Computed values

Task: estimate the r2SCAN meta-GGA result for La2Mg3Rh2 (C2/m).
Answer: ε′(633 nm) -0.40 and imaginary part of the dielectric constant at a wavelength of 633 nm 21

Task: estimate the r2SCAN meta-GGA result for CaYON (P4/mmm).
Answer: energy separation between the two highest valence bands 0.00 eV

Task: estimate the r2SCAN meta-GGA result for Sc5GaAl2 (I4/mcm).
Answer: electron occupation of the 3p subshell per aluminum atom 2.6 and E_F-referenced center of mass of the occupied Al 3p partial DOS -1.89 eV

Q: What does r2SCAN meta-GGA give for BaGeB2S6 (P1)?
A: The stiffness matrix element C44 is 24.9 GPa, the stiffness matrix element C55 is 40.3 GPa, the stiffness matrix element C66 is 17.4 GPa, the stiffness matrix element C14 is 0.2 GPa, the stiffness matrix element C15 is 1.0 GPa and the stiffness matrix element C16 is -2.5 GPa.

Q: What does r2SCAN+U shifted to the HSE06 gap give for MgZnV4O10 (Amm2)?
A: The long-wavelength refractive index is 1.94, the ion-clamped dielectric constant is 3.78, the index of refraction n for 589 nm light is 1.99, the zero-frequency electronic birefringence Δn(0) is 0.214, the birefringence at a wavelength of 589 nm is 0.224 and the Abbe value is 27.

Task: estimate the r2SCAN meta-GGA result for YPd2Ga2 (I4/mmm).
Answer: Im ε_inter at ħω = 0.5 eV 94, Im ε_inter at ħω = 0.75 eV 55, Im ε_inter at ħω = 1 eV 36, Im ε_inter at ħω = 1.25 eV 21, Im ε_inter at ħω = 1.5 eV 14 and Im ε_inter at ħω = 2 eV 7.3

Task: estimate the r2SCAN meta-GGA result for Y2PdAl6Si4 (R-3m).
Answer: NN Al–Si separation 2.49 Å, NN Pd–Al separation 2.51 Å and NN Y–Si separation 2.94 Å

Task: estimate the r2SCAN meta-GGA result for La5CoIrAu2 (Cmc2_1).
Answer: electric field gradient (EFG) V_zz at cobalt nuclei 7.18 ×10²¹ V/m², η_Q(Co) 0.26, Co NQCC (absolute value) 73.0 MHz and highest-frequency Co NQR line 15.5 MHz

Q: What does r2SCAN meta-GGA give for ScIrGa2 (Cmcm)?
A: The reflectivity (450 nm) is 47 %, the reflectivity (550 nm) is 50 %, the reflectivity (633 nm) is 58 % and the reflectivity (650 nm) is 59 %.

Task: estimate the r2SCAN+rVV10 result for Y5Bi4Se (I4/m).
Answer: electronic density of states at the Fermi level N(E_F) 0.23 per eV per atom

Q: What does r2SCAN meta-GGA give for NbCoNiB2 (I-4m2)?
A: The unscreened plasma energy of the conduction electrons is 5.39 eV, the lowest principal unscreened plasma frequency is 4.52 eV, the lowest plasmon frequency is 21.32 eV, the plasmonic quality factor −ε_1/ε_2 at 633 nm is 0.20, the solar absorptance α_s (opaque) is 39 % and the fraction of daylight transmitted by a 10-nm-thick film is 23 %.

Task: estimate the r2SCAN+rVV10 result for K3Pr3ZrS8 (R-3m).
Answer: NN Zr–S separation 2.61 Å, NN Pr–S separation 2.84 Å and NN K–S separation 3.17 Å

Task: estimate the r2SCAN meta-GGA result for Rh4Pt3Cu (C2/m).
Answer: electron occupation of the 4d subshell per rhodium atom 8.2, E_F-referenced center of mass of the occupied Rh 4d partial DOS -2.77 eV, electron occupation of the 5d subshell per platinum atom 8.9, E_F-referenced center of mass of the occupied Pt 5d partial DOS -3.83 eV, electron occupation of the 3d subshell per copper atom 9.7 and E_F-referenced center of mass of the occupied Cu 3d partial DOS -2.54 eV

Q: What does r2SCAN meta-GGA give for Eu2AgGa7 (P-4m2)?
A: The net magnetization is 0.0 Bohr magnetons per atom.

Q: What does r2SCAN meta-GGA give for Y3IrAg2 (Cmmm)?
A: The density of states at the Fermi energy including spin-orbit interaction is 0.63 per eV per atom.

Q: What does HSE06 hybrid DFT give for La2MnAlO6 (P4/mmm)?
A: The calculated band-gap energy is 0.0 eV.